First-principles data

Formula	Functional	Remark	Thermodynamic energy threshold E_thr at 0 K [eV]
gas-phase electron–FeH2 collision process yielding the FeH⁺ fragment ion, a neutral H atom and 2 free electrons	B2GP-PLYP-D3(BJ)//ωB97X-D3(BJ)	not checked against measurements	10.27
the gas-phase dissociative ionization e⁻ + BMe3(OH2) → BMe2(OH2) + CH3⁺ + 2 e⁻	B2GP-PLYP-D3(BJ)//ωB97X-D3(BJ)	not checked against measurements	13.96
gas-phase ion-pair formation e⁻ + MoMeF → MoF⁺ + CH3⁻ + e⁻	PBE0-D3(BJ)//ωB97X-D3(BJ)	not checked against measurements	10.53
gas-phase dissociative ionization e⁻ + GeMe3(SiMe3) → GeMe3⁺ + SiMe3 + 2 e⁻	ωB97M-V//ωB97X-D3(BJ)	not checked against measurements	9.51